Simulation summary

reaction Rh(CH2CHCH2)3(g) + SiHCl3(g) → Rh(CH2CHCH2)2(SiCl3)(g) + CH3CHCH2(g); PBE0-D3(BJ)//ωB97X-D3(BJ) (remark: not checked against measurements); enthalpy of reaction at 298 K: -87.9 kJ mol⁻¹
gas-phase reaction Ru(C2H5)Cp(CO)2 → RuHCp(CO)2 + C2H4; RPBE//PBE0-D3(BJ) (remark: not checked against measurements); reaction enthalpy at 298 K: 32.3 kJ mol⁻¹
gas-phase reaction HfI4 + SiF(OH)(OSiH3)2 → Hf(OSiF(OSiH3)2)I3 + HI, second reactant: a molecular model of a silanol beside a fluoride; surface modeled: silica; ωB97M-V//ωB97X-D3(BJ) (remark: not checked against measurements); enthalpy of reaction at 298 K: -38.5 kJ mol⁻¹; Δ_rG(100 °C, 1 bar): -20.7 kJ mol⁻¹; Δ_rG(200 °C, 1 bar): -16.0 kJ mol⁻¹; Δ_rG(300 °C, 1 bar): -11.5 kJ mol⁻¹; Δ_rG(400 °C, 1 bar): -7.1 kJ mol⁻¹
gas-phase reaction Al(CH3CH(CH2)CH3)2Br → AlH(CH3CH(CH2)CH3)Br + CH3C(CH2)CH3; CCSD(T)//PBE0-D3(BJ) (remark: the same calculation in ωB97M-V missed its lab check); reaction enthalpy at 298 K: 108.3 kJ mol⁻¹
gas-phase ligand exchange Rh(cod)Cp + AlH3 → RhH(cod) + AlH2Cp, cod: 1,5-cyclooctadiene; PW6B95-D3(BJ)//ωB97X-D3(BJ) (remark: not checked against measurements); enthalpy of reaction at 298 K: 113.0 kJ mol⁻¹
the gas-phase reaction SiH2(NEt2)2 + NH3 → SiH(NH2)(NEt2)2 + H2; PBE0-D3(BJ); reaction enthalpy at 298 K: -52.6 kJ mol⁻¹; reaction entropy at a temperature of 298 K and a pressure of 1 bar: -39 J/(mol K)
formation of RhH(SiH2Cl)Cl(CO)3 from RhH(CO)3 and SiH2Cl2 by gas-phase oxidative addition; ωB97M-V//ωB97X-D3(BJ) (remark: this method missed its lab check on transition metals' reaction enthalpies); enthalpy of reaction at 298 K: -0.4 kJ mol⁻¹; Δ_rG(100 °C, 1 bar): 62.5 kJ mol⁻¹; Δ_rG(200 °C, 1 bar): 80.1 kJ mol⁻¹; Δ_rG(300 °C, 1 bar): 97.6 kJ mol⁻¹; Δ_rG(400 °C, 1 bar): 115.1 kJ mol⁻¹
gas-phase reaction cyclo[C(CH2CH3)CH2CH2CH2CH] → cyclo[C(CH2CH3)CH2CH2CHCH] + H; optB88-vdW//PBE0-D3(BJ) (remark: not checked against measurements); reaction enthalpy at 298 K: 336.6 kJ mol⁻¹